| compound | space group | system | method | remark | result |
|---|---|---|---|---|---|
| dissociation of adsorbed PF into adsorbed F and P on Ir(111) | - | - | RPBE//rev-vdW-DF2 | not checked against measurements | ΔEr (each adsorbed species calculated separately) 0.64 eV |
| amorphous In-Ga-Zn oxide (In:Ga:Zn = 1:2:1) | - | H atom (of a hydroxyl; nearest O at 0.981 and 1.98 Å; its O has Ga at 2.03 Å (which has 5 O), Ga at 2.05 Å (5 O), Zn at 2.22 Å (5 O)) at interstitial H (charge +1; as a hydroxyl; nearest metals Ga at 2.4 Å, Ga at 2.4 Å, Zn at 2.4 Å, Ga at 2.7 Å and Zn at 2.9 Å) | LAK on r2SCAN geometries | such values missed their lab check, which had only other elements; a learned potential made the glass | C_Q (e²qQ/h) of ²H 0.243 MHz; ηQ 0.04 |
| t-HfO2:Mg (P42/nmc) with 3.12% Mg on the cation sublattice and 1.56% charge-compensating V_O on the O sublattice | - | clamped to the polar phase's (001) plane at -2% biaxial strain, in its own lowest orientation, one quasi-random Hf31MgO63 cell | r²SCAN | not checked against measurements; the tetragonal cell is distorted, and is tetragonal only on average; the cell is held, and may deform if free | one third of the trace of the optical dielectric tensor 4.60 |
| gas-phase electron–OsO2F2 collision process yielding the OsO2F⁺ fragment ion, a neutral F atom and 2 free electrons | - | - | CCSD(T)//ωB97X-D3(BJ) | not checked against measurements; some of this molecule's thresholds have a large triples correction | thermodynamic threshold (T = 0 K) 13.46 eV |
| Hf(OMe)4 adsorbed on bare θ-TaN(0001), ending in Ta | - | coverage 1.12 per nm², intact | r2SCAN+rVV10 | this method missed its lab check; partly dissociated, with a bond stretched by over 18%; counts from the monomer, though the vapour can be largely dimers; the surface is metastable, as it has a lower form | adsorbate binding energy Eb (more negative = stronger binding) -3.97 eV |
| bond-switching model of amorphous SiO2 at normal density | - | reaction Si-O + NH3 → Si-NH2 + H-O of one molecule with one Si-O bond, at one 1.64 Å bond picked for a low product, with the attacked Si bonded to 4 O, and the leaving O to 2 Si at an angle of 143° to the bond | r2SCAN on r2SCAN+rVV10 geometries | not checked against measurements; the glass is a bond-switching model | energy of the unreacted molecule adjacent to the bond vs. the isolated molecule and guest-free glass -0.24 eV |
| otherwise clean GaAs(001)-β2(2×4) | - | reaction C2H5* → H* + C2H4(g) (β-hydride elimination; the group's β H atom goes to a surface Ga atom that is bonded to its site) at the two atoms of one dimer (As-C2H5 and bare As), the dimer is a top one, 2.55 nm² cell | HSE06-D3(BJ)//r2SCAN+rVV10 | not checked against measurements | reaction energy to the separated products 1.63 eV; energy change of reaction up to the adsorbed products 1.41 eV; desorption energy of the gaseous product 0.22 eV |
| 6-atom Mg nucleus on a W(110) substrate | - | lowest form found, unreacted with the surface | RPBE | the same calculation in r2SCAN+rVV10 missed its lab check; a larger cell may hold a lower, longer shape | average adatom–adatom binding energy per atom of the cluster, isolated-adatom reference (positive = attractive) 0.12 eV; detachment energy of one atom to an isolated adatom 0.21 eV; excess energy per atom relative to the bulk metal -0.55 eV; binding energy per atom relative to free atoms (positive = bound) 1.88 eV; energy required to break up into separate 4- and 2-atom clusters on the surface 0.34 eV; energy required to break up into separate 3- and 3-atom clusters on the surface 0.32 eV |
| amorphous In-Ga-Zn oxide (In:Ga:Zn = 1:1:4) | - | O atom (bonded to 1 In and 3 Zn; 3.16 Å from the defect) at an O vacancy holding one H (charge +1; as H on metal; the missing O was bonded to 4 Zn; nearest metals Zn at 2.0 Å, Zn at 2.0 Å, Zn at 2.0 Å, Zn at 3.0 Å and Zn at 3.4 Å) | LAK on r2SCAN geometries | such values missed their lab check; a learned potential made the glass | nuclear quadrupole coupling constant C_Q of ¹⁷O 1.76 MHz |
| gaseous ReI | - | name: rhenium monoiodide | ωB97M-V//ωB97X-D3(BJ) | a ground state's spin is unsure | E(cation, optimized) − E(cation, neutral geometry) -0.14 eV; anion relaxation energy (E_relaxed − E_neutral geometry) -0.08 eV |
| InGaZnO4 | P2/m | nitrogen interstitial, with its cations ordered, net spin 0 μB at charge +3 and 1 μB at charge +2 | r2SCAN + one-dimensional multiphonon theory with HSE06 coupling | a lower electronic state was found; an unsure charge correction; from an extrapolated curve; other routes probably dominate; depends on where the coupling is taken; such values missed their lab check badly, and real capture can be far faster | σn(T = 300 K) for direct multiphonon capture of an electron at a defect of charge +3 6.9e-17 cm² |
| NiF2(110) | - | reaction Ni* + F* + HCl(g) → NiCl* + HF(g) at a top Ni atom (originally bonded to 5 F), 1.20 nm² cell | rev-vdW-DF2//r2SCAN+rVV10 | not checked against measurements; a state may be metastable; its electronic state is in doubt | reaction energy of the ligand's uptake -0.16 eV |
| entrance-channel complex of the gas-phase SiH(CH3)3 + O → SiH(CH2)(CH3)2 + OH abstraction | - | triplet | ωB97M-V//ωB97X-D3(BJ) | not checked against measurements | enthalpy minus the summed enthalpies of the isolated reactants, all at 298 K -6.2 kJ mol⁻¹ |
| dissociative electron ionisation of an isolated FCO molecule giving neutral CF, O⁺ and 2 outgoing electrons | - | - | r2SCAN-D4//ωB97X-D3(BJ) | not checked against measurements | thermodynamic threshold (T = 0 K) 20.80 eV |
| orthorhombic Hf0.5Zr0.5O2 between TiN(111) electrodes with 5.6 more O per nm² | - | model's 24 O atoms bonded to two Hf and one Zr in the orthorhombic Hf0.5Zr0.5O2 in a stack | PBEsol on r2SCAN geometries | atoms' shifts narrowly missed their lab check; one small model of the interface; the oxide has a head-to-head domain wall; the shift's zero is unsure by a few tenths of an eV | mean initial-state O 1s binding-energy shift (relative to the mean line 3 to 5.5 Å from the metal in the orthorhombic Hf0.5Zr0.5O2) -0.35 eV; lowest initial-state O 1s binding-energy shift (relative to the mean line 3 to 5.5 Å from the metal in the orthorhombic Hf0.5Zr0.5O2) -0.55 eV; highest initial-state O 1s binding-energy shift (relative to the mean line 3 to 5.5 Å from the metal in the orthorhombic Hf0.5Zr0.5O2) -0.08 eV |
| Pt | Fm-3m | freestanding [110]-oriented nanowire, 1.72 nm in diameter,, 43 atoms per repeat | r2SCAN on rescaled PBEsol geometries | - | electronic density of states at the Fermi energy, N(EF) 1.75 states/(eV atom) |